Calculated properties

| formula | symmetry | case | functional | remark | log10 of the vacancies per host atom needed to trap half of the B (100 °C) | log10 of the vacancies per host atom needed to trap half of the B (400 °C) | log10 of the vacancies per host atom needed to trap half of the B (800 °C) |
|---|---|---|---|---|---|---|---|
| ZrC | Fm-3m | B trapped at a vacancy of Zr | PBEsol on rescaled r2SCAN geometries | not checked against measurements; the lone vacancy reconstructs, with host C displaced off the lattice sites | -55.2 | -30.8 | -19.5 |
| tetragonal RuO2 | P4_2/mnm | B bound to the Ru vacancy | PBEsol on rescaled r2SCAN geometries | not checked against measurements; run without spin, though r2SCAN would give the crystal moments | -37.6 | -21.2 | -13.6 |
| tetragonal Ta4N5 | I4/m | B bound to the Ta vacancy | PBEsol on rescaled r2SCAN geometries | not checked against measurements | -34.0 | -19.0 | -12.1 |